First-principles data

- aqueous-phase Si-C oxidation of Si(OH)F2-CH2SiH3 (cluster model of either SiC or SiCO) by H2O2 with F⁻ ion, 3 further explicit waters, etchant at 1 mol/L, its parts already together, multistep oxidation: ωB97M-V/SMD//B3LYP-D4 (remark: this method missed its lab check; probably too high, as this functional overestimates saddles with a long O-O bond) Gibbs energy of the third transition state relative to the separated reactants (C-O forms, Si-C breaks, O-O breaks and H transfer, 25 °C) 120.1 kJ/mol
- ZrF4 (β polymorph), (-111) surface, ligand transfer F* + Ga(CH3)3 → CH3* + GaF(CH3)2, which hands CH3 to a top Zr atom (originally bonded to 6 F), 1.80 nm² cell: r²SCAN+rVV10 r(C–Zr) for the newly formed bond, product 2.18 Å